First-principles data

Compound	Space group	Theory	Remark	Energy of mixing ΔE_mix (reference states: Na2PtSe2 and Na2NiSe2, both in space group Cmc21) [meV per atom]
Na4NiPtSe4	Cm	DFT-HSE06	doubtful: it includes the strain energy of another functional's geometry	5.724